{"compound": "C15 Ni2Ca", "space_group": "Fd-3m", "method": "r2SCAN", "net spin moment [μB per atom]": 0.1}